Calculated properties

MgNi4Zn [F-43m], neutral B interstitial, 24-atom cell, from the pure elements by PET-OMat-S (machine-learned potential) => defect formation energy 0.64 eV
WSnCdO6 [P42nm], V(O)[0] (4-fold site), 36-atom cell, μ_i = μ_i(pure element) by optPBE-vdW => defect formation energy 3.65 eV
In4ScY3 [P4/mmm], V(In)[0] (8-fold site), 32-atom cell, μ_i = μ_i(pure element) by HSE06 (remark: doubtful: it includes the strain energy of another functional's geometry) => defect formation energy 1.26 eV
TaNb3Mo4 [Pmmm], neutral Mo-on-Nb antisite (site 1 of 2), 32-atom cell, from the pure elements by SevenNet-0 (machine-learned potential) => defect formation energy 0.32 eV